* ordered Cu<sub>2</sub>Sb<sub>0.75</sub>As<sub>0.25</sub> [P4mm, #99], neutral antisite As on the Sb sublattice (site 3 of 3), 24 atoms per supercell, pure elements as reference: PET-MAD-S 1.6 (machine-learned potential) formation energy -0.10 eV
* ordered AlAs<sub>0.5</sub>Sb<sub>0.5</sub> [P3m1, #156], neutral interstitial As, 48 atoms per supercell, pure elements as reference: DFT (r2SCAN) (remark: doubtful: it includes the strain energy of another functional's geometry) formation energy 2.96 eV
* KTaO3 [Pm-3m], neutral K vacancy, 35-atom cell, from the pure elements: DFT-PBE formation energy 4.16 eV
* In2Ga2AlP5 [Cm], neutral Ga-on-P antisite (next to 2 Al, 1 Ga and 1 In), 30-atom cell, from the pure elements: DFT (LDA) (remark: doubtful: it includes the strain energy of another functional's geometry) formation energy 2.83 eV
* CoNi<sub>2</sub>Si<sub>6</sub> (cobalt nickel silicide) [Immm, #71], neutral interstitial Co, 36 atoms per supercell, pure elements as reference: PET-OMat-S (machine-learned potential) formation energy -0.10 eV
* ordered Zr<sub>0.5</sub>Ti<sub>0.5</sub>N [R-3m, #166], neutral antisite Zr on the Ti sublattice, 28 atoms per supercell, pure elements as reference: DFT-PBE formation energy 0.06 eV
* TiN (titanium nitride), neutral vacancy on the N sublattice, Ti-rich environment, 32 atoms per supercell: DFT (r2SCAN) formation energy -0.76 eV
* CaAu<sub>5</sub> intermetallic [F-43m, #216], neutral vacancy on the Ca sublattice, Ca-rich environment, 24 atoms per supercell: DFT-PBEsol formation energy 3.52 eV